Calculated properties

- monoclinic Cu2CdGeTe3S (Cm, No. 8): HSE06 theoretical E_g^dir 0.84 eV, theoretical fundamental gap including spin–orbit effects 0.72 eV, ρ 5.70 g/cm³, energy above the convex hull of competing phases 24 meV/atom